{"compound": "Co4AlGe", "space_group": "P-6m2", "method": "PW91", "density of states N(E) averaged over approximately EF ± 0.2 eV [states/eV per atom]": 1.604, "spin polarisation in the vicinity of the Fermi level [%]": -62.04, "max. atomic spin moment ms [μ_B]": 1.041}